DFT results

## MnPt$_{7}$Ge$_{2}$ (I4/mmm, #139), (100)-oriented surface, t$_{film}$ = 3.9 Å
r²SCAN results
spin polarisation in the vicinity of the Fermi level: -5.73 %
maximum spin magnetic moment on a single atom: 4.303 μ_B

## TiGa$_{2}$, (001) film, about 12 Å thick, with aluminum in place of the outermost gallium
r²SCAN results
vacuum work function: 4.20 eV

## TaVWSi$_{6}$ (Fmm2, #42), (010)-oriented surface, t$_{film}$ = 4.0 Å
PET-MAD-S 1.6 (machine-learned potential) results
surface energy per unit area: 1.94 J/m²

## Au$_{3}$Cu (I4/mmm, #139), (100)-oriented surface, t$_{film}$ = 5.9 Å
HSE12s results
remark: doubtful
D(E) averaged from about 0.2 eV below to about 0.2 eV above E$_{F}$: 0.284 states/eV per atom